DFT results

formula; system; theory; remark; result
the reaction BH3* → BH2* + H* on Ru(0001) precovered with 11.8 O per nm²; 1.02 nm² cell; harmonic transition-state theory on rev-vdW-DF2; this method missed its lab check on clean surfaces' barriers; "log10 of the forward rate coefficient in s⁻¹ at 200 °C 12.2; log10 of the forward rate coefficient in s⁻¹ at 300 °C 12.4; log10 of the forward rate coefficient in s⁻¹ at 400 °C 12.6; log10 of the backward rate constant in site⁻¹ s⁻¹ at 300 °C and unit coverages 11.4"
dissociation of adsorbed Al(C2H5)3F into adsorbed Al(C2H5)3 and F on the Al/Ru-terminated RuAl(110) surface; -; harmonic transition-state theory on RPBE//rev-vdW-DF2; a bond is so stretched that an adsorbate may be little more than its pieces; "log10 of the forward rate coefficient in s⁻¹ at 200 °C 10.4; log10 of the forward rate coefficient in s⁻¹ at 300 °C 10.8; log10 of the forward rate coefficient in s⁻¹ at 400 °C 11.1"
reaction Ir(EtCp)(chd)* → Ir(chd)* + (EtCp)* on Ir(211); chd: 1,3-cyclohexadiene; harmonic transition-state theory on r²SCAN+rVV10//rev-vdW-DF2; "the same calculation in rev-vdW-DF2 missed its lab check on barriers; an adsorbate's ring lies on the surface, and has nearly left its metal"; "log10 of the forward rate coefficient in s⁻¹ at 200 °C 11.9; log10 of the forward rate coefficient in s⁻¹ at 300 °C 12.1; log10 of the forward rate coefficient in s⁻¹ at 400 °C 12.3"
CNH_ads → CN_ads + H_ads on aluminum-terminated Ni2Al3(10-11); -; harmonic transition-state theory on r²SCAN+rVV10//rev-vdW-DF2; the same calculation in rev-vdW-DF2 missed its lab check on barriers; "log10 of the forward rate coefficient in s⁻¹ at 200 °C -3.6; log10 of the forward rate coefficient in s⁻¹ at 300 °C -0.6; log10 of the forward rate coefficient in s⁻¹ at 400 °C 1.5; log10 of the backward rate constant in site⁻¹ s⁻¹ at 300 °C and unit coverages -2.4"
the reaction SiI2OCH3* → SiIOCH3* + I* on Si-terminated ZrSi2(021) (axes c < a < b); -; harmonic transition-state theory on optB88-vdW//rev-vdW-DF2; the same calculation in rev-vdW-DF2 missed its lab check on barriers; "log10 of the forward rate coefficient in s⁻¹ at 200 °C 10.3; log10 of the forward rate coefficient in s⁻¹ at 300 °C 10.7; log10 of the forward rate coefficient in s⁻¹ at 400 °C 11.1; log10 of the backward rate constant in site⁻¹ s⁻¹ at 300 °C and unit coverages 5.2"
the reaction CH3OH* + Cl* → CH3O* + HCl* on Rh(211) precovered with 5.6 Cl per nm²; 1.07 nm² cell; harmonic transition-state theory on r²SCAN+rVV10//rev-vdW-DF2; "the same calculation in rev-vdW-DF2 missed its lab check on clean surfaces' barriers; the slab's lower magnetic state isn't used"; "log₁₀(k1/s⁻¹), forward step, per site with θ = 1 for each adsorbed reactant, T = 200 °C 1.1; log₁₀(k1/s⁻¹), forward step, per site with θ = 1 for each adsorbed reactant, T = 300 °C 3.1; log₁₀(k1/s⁻¹), forward step, per site with θ = 1 for each adsorbed reactant, T = 400 °C 4.5; log10 of the backward rate constant in site⁻¹ s⁻¹ at 300 °C and unit coverages 11.3"
reaction NO* → N* + O* on Al/Cu-terminated θ-CuAl2(101); -; harmonic transition-state theory on rev-vdW-DF2; this method missed its lab check on barriers; "log10 of the forward rate coefficient in s⁻¹ at 200 °C 12.6; log10 of the forward rate coefficient in s⁻¹ at 300 °C 12.7; log10 of the forward rate coefficient in s⁻¹ at 400 °C 12.7"
the reaction SiF2I2* → SiF2I* + I* on Ni/Si-terminated NiSi(010) (axes b < a < c); -; harmonic transition-state theory on RPBE//rev-vdW-DF2; the reactant is unbound in this method, so this means little; "log10 of the forward rate coefficient in s⁻¹ at 200 °C 10.4; log10 of the forward rate coefficient in s⁻¹ at 300 °C 10.7; log10 of the forward rate coefficient in s⁻¹ at 400 °C 11.0"
elementary step Al(dmap)Cl2* → AlCl2* + dmap* on NiAl(100) (Al termination); dmap: 1-dimethylamino-2-propoxide; harmonic transition-state theory on r²SCAN+rVV10//rev-vdW-DF2; "the same calculation in rev-vdW-DF2 missed its lab check on barriers; only an estimate, as no saddle converged; further bonds break past the saddle"; "log10 of the forward rate coefficient in s⁻¹ at 200 °C -3.2; log10 of the forward rate coefficient in s⁻¹ at 300 °C -0.2; log10 of the forward rate coefficient in s⁻¹ at 400 °C 2.0; log10 of the backward rate constant in site⁻¹ s⁻¹ at 300 °C and unit coverages 2.2; log10 of the reaction probability per incident gas molecule at 300 °C 0.0"
reaction Mo(CH2CHCH2)Cp(CO)2* → Mo(CH2CHCH2)Cp(CO)* + CO* on Mo(111); -; harmonic transition-state theory on r²SCAN+rVV10//rev-vdW-DF2; the same calculation in rev-vdW-DF2 missed its lab check on barriers; "log10 of the forward rate coefficient in s⁻¹ at 200 °C 9.0; log10 of the forward rate coefficient in s⁻¹ at 300 °C 9.7; log10 of the forward rate coefficient in s⁻¹ at 400 °C 10.3; log10 of the reaction probability per incident gas molecule at 300 °C 0.0"
the reaction CF4* → CF3* + F* on Pt(111); -; harmonic transition-state theory on optB88-vdW//rev-vdW-DF2; "the same calculation in rev-vdW-DF2 missed its lab check on barriers; the program warned about an electronic state"; "log10 of the forward rate coefficient in s⁻¹ at 200 °C -13.4; log10 of the forward rate coefficient in s⁻¹ at 300 °C -8.9; log10 of the forward rate coefficient in s⁻¹ at 400 °C -5.7; log10 of the backward rate constant in site⁻¹ s⁻¹ at 300 °C and unit coverages -5.3; log10 of the reaction probability per incident gas molecule at 300 °C -21.6"
the reaction Al(C2H5)2(Cp)* → Al(C2H5)2* + (Cp)* on Al/Ir-terminated IrAl(110); -; harmonic transition-state theory on optB88-vdW//rev-vdW-DF2; "the same calculation in rev-vdW-DF2 missed its lab check on barriers; an adsorbate's ring lies on the surface, and has nearly left its metal"; "log10 of the forward rate coefficient in s⁻¹ at 200 °C 8.7; log10 of the forward rate coefficient in s⁻¹ at 300 °C 9.9; log10 of the forward rate coefficient in s⁻¹ at 400 °C 10.7"
surface step Si2H6* + Br* → SiH3SiH2* + HBr* on the Sc/Si-terminated (010) surface of ScSi, indexed with axes c < a < b; -; harmonic transition-state theory on rev-vdW-DF2; "this method missed its lab check on barriers; no saddle, and the path may rise further"; "log₁₀(k1/s⁻¹), forward step, per site with θ = 1 for each adsorbed reactant, T = 200 °C -17.5; log₁₀(k1/s⁻¹), forward step, per site with θ = 1 for each adsorbed reactant, T = 300 °C -11.8; log₁₀(k1/s⁻¹), forward step, per site with θ = 1 for each adsorbed reactant, T = 400 °C -7.8; log10 of the backward rate constant in site⁻¹ s⁻¹ at 300 °C and unit coverages 7.1"
dissociation of adsorbed SiH2N(CH3)2 into adsorbed SiHN(CH3)2 and H on the Si/Ti-terminated Ti5Si3(0001) surface; -; harmonic transition-state theory on r²SCAN+rVV10//rev-vdW-DF2; "the same calculation in rev-vdW-DF2 missed its lab check on barriers; run without spin, with rev-vdW-DF2's change with spin added; the program warned about an electronic state"; "log10 of the forward rate coefficient in s⁻¹ at 200 °C 7.5; log10 of the forward rate coefficient in s⁻¹ at 300 °C 8.4; log10 of the forward rate coefficient in s⁻¹ at 400 °C 9.1; log10 of the backward rate constant in site⁻¹ s⁻¹ at 300 °C and unit coverages 1.9"
dissociation of adsorbed Co(CH3CH(CH3)NC(CH3)NC(CH3)CH3) into adsorbed Co and adsorbed CH3CH(CH3)NC(CH3)NC(CH3)CH3 on Co/Si-terminated CoSi(100); -; harmonic transition-state theory on rev-vdW-DF2; "this method missed its lab check on barriers; the path may rise further; only an estimate, as no saddle converged"; "log10 of the forward rate coefficient in s⁻¹ at 200 °C 2.1; log10 of the forward rate coefficient in s⁻¹ at 300 °C 4.0; log10 of the forward rate coefficient in s⁻¹ at 400 °C 5.4; log10 of the backward rate constant in site⁻¹ s⁻¹ at 300 °C and unit coverages 8.5"
the reaction Al(CH3)3* → Al(CH3)2* + CH3* on Al-terminated Al3Ti(110) precovered with 8.6 Br per nm²; 1.4 nm² cell; harmonic transition-state theory on r²SCAN+rVV10//rev-vdW-DF2; "the same calculation in rev-vdW-DF2 missed its lab check on clean surfaces' barriers; the surface itself rearranges; the layer rearranges into a lower form than its reference; an adsorbed state may be short-lived; it may split as it lands; the layer has a lower arrangement that the search missed; counts from the reactant's rearranged layer; the top may be too high, as its layer is in a higher form than the reactant's; may include a further rebuilding of the surface"; "log10 of the forward rate coefficient in s⁻¹ at 200 °C 1.9; log10 of the forward rate coefficient in s⁻¹ at 300 °C 3.4; log10 of the forward rate coefficient in s⁻¹ at 400 °C 4.4"